DFT results

1. vaterite-type yttrium borate (C2/c, No. 15): r2SCAN density 4.50 g/cm³, energy above competing phases -83 meV/atom, cohesive energy 7.14 eV/atom
2. trigonal yttrium trifluoride (P-3c1, No. 165): r2SCAN density 5.28 g/cm³, energy above competing phases 27 meV/atom, cohesive energy 6.15 eV/atom [experimental value: YF3 (Pnma): cohesive energy 6.14 eV per atom (heats of formation); YF3 (orthorhombic, Pnma): density 5 g/cm³]